First-principles data

Calculations on an O atom (bonded to 1 In and 3 Ga; 3.77 Å from the defect) at interstitial H (charge +1; as a hydroxyl; nearest metals Ga at 2.4 Å, Ga at 2.5 Å, In at 2.6 Å, In at 2.9 Å and In at 3.1 Å) in amorphous oxide of In and Ga in the atomic ratio 1:2 with LAK on r2SCAN geometries (remark: such values missed their lab check; a learned potential made the glass) yield a quadrupole coupling C_Q of ¹⁷O of -2.02 MHz.
Calculations on oxygen atoms inserted at random interstitial positions in cubic Al3Sc in Pm-3m (N_defects/N_sites = 12.0/100) with DFT-PBEsol yield a typical distance from O to the nearest O of 2.94 Å, a typical distance from O to the nearest Sc of 2.12 Å, a typical distance from O to the nearest Al of 1.83 Å, a typical distance from Sc to the nearest Sc of 4.03 Å, a typical distance from Sc to the nearest Al of 2.85 Å and a typical distance from Al to the nearest Al of 2.84 Å.
Calculations on a pseudomorphic Rh overlayer on Ir(110) with RPBE (remark: the same calculation in r2SCAN+rVV10 missed its lab check on wetting) yield an energy per atom to add monolayer 1 from the unstrained bulk metal (negative if it wets) of -0.35 eV, an energy per atom to add monolayer 2 from the unstrained bulk metal of -0.01 eV, an energy per atom to add monolayer 3 from the unstrained bulk metal of -0.01 eV, a change in surface energy from the first monolayer, against the bulk metal of -0.52 J/m², a binding energy per atom of the first monolayer against free atoms (positive if bound) of 5.33 eV and an energy per atom to bury the first monolayer under the substrate's top layer of 0.39 eV.
With DFT (r2SCAN), we obtain for a freestanding (110) thin film (t = 1.75 nm) of cubic Rh in Fm-3m (thickness of 13 atomic planes) (remark: not checked against measurements; magnetic here, unlike the bulk, perhaps spuriously) an excess energy over the bulk crystal (0 K) of 0.254 eV/atom and an excess energy per nominal surface area (0 K) of 2.58 J/m².